CH$_3$C(CH)(CH$_3$)NH$_2$* → CH$_3$C(C)(CH$_3$)NH$_2$* + H* on Co(0001)
functional: harmonic transition-state theory on r2SCAN+rVV10//rev-vdW-DF2
remark: the same calculation in rev-vdW-DF2 missed its lab check on barriers
log10(k$_1$/s⁻¹), forward step, T = 200 °C: 8.8
log10(k$_1$/s⁻¹), forward step, T = 300 °C: 9.6
log10(k$_1$/s⁻¹), forward step, T = 400 °C: 10.2
base-10 logarithm of the per-site reverse rate constant in s⁻¹ at 300 °C and unit coverages: 7.8

non-crystalline Si$_3$N$_4$ with 4.3 surface NH$_2$ and 4.3 surface NH per square nanometer, bis(ethylcyclopentadienyl)ruthenium adsorbed on a full inhibitor layer of benzotriazole (bound by benzotriazole + NH2* → C6H4N3* + NH3; 3.4 per nm²), less one molecule per cell,, 1.16 nm² cell
functional: rev-vdW-DF2//r2SCAN+rVV10
remark: not checked against measurements; one patch of a glass that a learned potential made; the slab has a lower form
adsorption energy of the intact molecule, negative when bound: -0.94 eV

non-crystalline In-Ga oxide of metal composition In:Ga = 3:1, O atom (bonded to 3 In and 1 Ga; 3.18 Å from the defect) at an O vacancy (charge 0; the missing O was bonded to 3 In and 1 Ga; nearest metals Ga at 1.6 Å, In at 1.9 Å, In at 2.4 Å, In at 2.5 Å and In at 3.7 Å)
functional: HSE06 on r2SCAN geometries
remark: such values missed their lab check; a learned potential made the glass; the sign means little, as η is near 1
¹⁷O NMR quadrupolar coupling parameter C_Q: 2.86 MHz

polar orthorhombic (Pca21) HfO2, (001) film at +1% biaxial strain, single domain, axis 1 the long one and 3 along the polarization as counted from fluorite
functional: r2SCAN+rVV10
remark: not checked against measurements
C11: 361 GPa
C22: 409 GPa
C33: 390 GPa
C23: 124 GPa
C13: 102 GPa
C12: 128 GPa

H-covered GaN(0001), reaction In(CH3)3(g) + H* → In(CH3)2* + CH4(g) (exchange with a surface group; the molecule's C atom bonds to the surface group's H atom, and the rest of the molecule stays on the surface) at a surface Ga atom, H on three top atoms in four, 1.05 nm² cell
functional: RPBE//r2SCAN+rVV10
remark: not checked against measurements; other bonds change too; the product isn't quite the equation's
E$_a$,rev (from adsorbed products): 1.15 eV

amorphous In-Ga-Zn oxide (In:Ga:Zn = 4:2:3), Zn atom (bonded to 4 O; 3.86 Å from the defect) at an O vacancy holding two H (charge 0; as two H on metals; the missing O was bonded to 3 In; nearest metals In at 1.9 Å, In at 2.2 Å, In at 2.3 Å, Zn at 2.9 Å and Zn at 3.2 Å)
functional: LAK on r2SCAN geometries
remark: such values missed their lab check; a learned potential made the glass
C_Q(⁶⁷Zn): -29.5 MHz

hexagonal La$_2$O$_3$, substitutional tungsten impurity at the lanthanum site
functional: DD-RSH-CAM
remark: spin-orbit coupling matters here, and is left out; less sure for a partly filled d or f shell; r2SCAN misplaces the host's 4f levels; the host's gap may be too wide
(3+/2+) CTL above the VBM: 3.94 eV
(3+/2+) CTL below the CBM: 2.35 eV
(2+/0) CTL above the VBM: 4.36 eV
(2+/0) CTL below the CBM: 1.92 eV
acceptor ionization energy (0/1−): 4.96 eV
(0/1−) CTL below the CBM: 1.32 eV

SiO2 on Si(001), Si dangling bond (backed by three Si, a model of the Pb1 centre) with added F near the interface, 0.7 Å into the Si from interface 2
functional: r2SCAN meta-GGA
remark: one site in one model; the site was built around H, so may be tight; a lower structure may be missing; not checked against measurements
energy of passivation with F$_2$ molecules as the source or sink of atoms (E$_F$ midway between the Si VBM and CBM, negative if exothermic): -4.91 eV
ΔE$_{pass}$ (from HF, 1/2 H$_2$ released, E$_F$ at Si midgap, negative if exothermic): -2.09 eV

bare TiN(100), reaction PhSH → SH* + C6H5* (PhSH = benzenethiol), 1.16 nm² cell, gas at 10 Pa
functional: transition-state theory on rev-vdW-DF2//r2SCAN+rVV10
remark: this method missed its lab check on sticking probabilities; with estimated vibrations
lg(k/s⁻¹) for the reaction starting from the adsorbed state, 250 °C: 5.0

the gas-phase reaction Si(OMe)3(acac) → Si(OMe)2(acac) + OMe, acac: acetylacetonato
functional: a collision-limit estimate on ωB97M-V//PBE0-D3(BJ)
remark: not checked against measurements
maximum possible log10 k∞ at 200 °C, k∞ in s⁻¹: -12.8
maximum possible log10 k∞ at 300 °C, k∞ in s⁻¹: -7.2
maximum possible log10 k∞ at 400 °C, k∞ in s⁻¹: -3.2

iridium adatom on the (311) face of fcc iridium, ideal cut
functional: PBEsol + transition-state theory with r2SCAN vibrations
remark: the same calculation in r2SCAN missed its lab check
log10 of the single-defect diffusivity transverse to [0$\bar{1}$1] in cm² s⁻¹ at 300 °C: -17.4
log10 of the mass-transport surface diffusion coefficient multiplied by layer thickness (δD, cm³/s) at 100 °C, ⊥ [0$\bar{1}$1]: -42.0
log10 of the mass-transport surface diffusion coefficient multiplied by layer thickness (δD, cm³/s) at 300 °C, ⊥ [0$\bar{1}$1]: -30.5
log10 of the mass-transport surface diffusion coefficient multiplied by layer thickness (δD, cm³/s) at 400 °C, ⊥ [0$\bar{1}$1]: -27.4

non-crystalline In–Ga–Zn oxide with [In]:[Ga]:[Zn] = 1:1:4, Ga atom (neighbours O at 1.81, 1.82 and 1.93 Å; nearest metal Zn at 2.96 Å; 1.62 Å from the defect) with the most spin in its sphere at an O vacancy (charge +1; the missing O was bonded to 2 Ga and 1 Zn; nearest metals Ga at 1.6 Å, Zn at 1.8 Å, Ga at 2.0 Å, Ga at 3.3 Å and Ga at 3.4 Å)
functional: HSE06 on r2SCAN geometries
remark: a learned potential made the glass; it may ionize in a larger cell; this form is never the stable one in HSE06
s-channel spin population in the atom's projector augmented-wave sphere: 0.078 electrons
on-site p spin magnetisation within the PAW radius: 0.086 electrons
d-orbital spin population in the atom's PAW sphere: 0.016 electrons

amorphous Ta2O5 with 4.7 OH per nm², carrying the product of O-H* + MoO2Cl2 → O-MoO2Cl* + HCl, reaction MoO2Cl* + H2 → MoHOCl(OH)*, 1.27 nm² cell
functional: r2SCAN+rVV10
remark: not checked against measurements; one patch of a glass that a learned potential made; the adsorbed and transition states count from slightly different forms of the surface; the precursor's own reaction is doubtful; the reference surface relaxed to a lower form; the slab has a lower form
activation barrier from the adsorbed state: 1.52 eV

Ru(0001) (clean surface), reaction AlMe3 → C3H8Al* + H* (by C-H scission; AlMe3 = trimethylaluminium) at a full inhibitor layer of (dimethylamino)trimethylsilane (bound by SiMe3(NMe2) → SiC5H14N* + ½ H2; 1.9 per nm²), 1.57 nm² cell
functional: r2SCAN+rVV10
remark: not checked against measurements; from a constrained structure, not a true saddle; the inhibitors move aside, over an unknown barrier; the top may be a constrained point on the way into the layer
TS energy relative to separated reactants: -0.13 eV
shift of the transition-state energy by the inhibitor, inhibited less uninhibited surface, each at its best site: 1.59 eV

hydrogenated amorphous carbon (a-C:H, 36 at.% H, C$_{96}$H$_{54}$ cell), one H2 molecule
functional: transition-state theory on r2SCAN+rVV10
remark: this method missed its lab check on average over such films; the glass is a bond-switching model; uncertain by an order of magnitude or more; a real film may be far more permeable
log10 of the permeation coefficient in mol/(m·s·Pa) (low-pressure limit, 25 °C, median of 5 cells): -25.3
log10 of the permeation coefficient in mol/(m·s·Pa) (low-pressure limit, 200 °C, median of 5 cells): -20.9
log10 of the permeation coefficient in mol/(m·s·Pa) (low-pressure limit, 400 °C, median of 5 cells): -18.6

CHCHO* dissociation into HCO* and CH* on W(110)
functional: RPBE//rev-vdW-DF2
transition-state energy relative to the adsorbed reactant: 0.62 eV